Computed values

| Compound | Space group | Case | Method | Result |
|---|---|---|---|---|
| CaB4 | P4/mbm | (211) surface | DFT (LDA) | surface energy σ 2.24 J m-2 |
| BiScTe₃ | R3m | - | HSE06+D3 | calculated bandgap energy 0.75 eV |
| BaNiSi | P2₁/c | (1 0 0)-oriented surface, slab: large | the study of adsorption in BEEF-vdW (on RPBE's structures) | standard deviation of the oxygen adsorption energy over the BEEF-vdW ensemble 0.41 eV |
| MnAlF₅ | Cmcm | - | r2SCAN+U | bulk elastic modulus 96 GPa |
| SrCdO₂ | R3̄m | (101̄4)-oriented surface | r2SCAN+rVV10 | ionization potential (IP) 4.25 eV |
| Sc₂Hf₃Ge₄ | P2₁/c | - | r2SCAN+rVV10 | shear elastic modulus 71 GPa; elastic modulus (E) 177 GPa |
| Mg₂Cd₃TeS₄ | I4̄m2 | (0 0 1)-oriented surface | DFT (r2SCAN) | surface energy σ 0.50 J m-2 |
| L12 La₃In | Pm3̄m | - | DFT (r2SCAN) | D_calc 6.73 g/cm^3; signed distance to the hull of all other phases (positive above) 6 meV/atom; cohesive energy 3.93 eV atom⁻¹; N(EF) 1.19 per eV per atom |
| Th₂ZnGa₃ | Fmmm | (1 1 1)-oriented surface | r2SCAN+rVV10 | surface energy σ 1.50 J m-2 |
| SrCu4Sn2 | I4/mcm | (100) surface | DFT (PBEsol) | surface energy σ 0.97 J m-2 |
| Ba₂Sn | Pnma | - | hybrid DFT (HSE06) | calculated direct band gap 0.37 eV |
| Li₄C₃ | C2/m | - | DD-RSH-CAM | calculated bandgap energy 2.14 eV |
| Zr₆CoAs₂ | P6̄2m | (112̄1)-oriented surface, no spin | r2SCAN+rVV10 | surface energy σ 1.97 J m-2 |
| ScMnPt₂ | Pmmm | (1 0 2)-oriented surface | DFT (r2SCAN) | work function φ 4.12 eV |
| FeNiSi | Pnma | - | r2SCAN+rVV10 | shear elastic modulus 87 GPa; elastic modulus (E) 224 GPa |
| ZnIn₂SnSb₄ | I4̄2m | - | HSE06+D3 | enthalpy of formation -0.08 eV atom⁻¹ |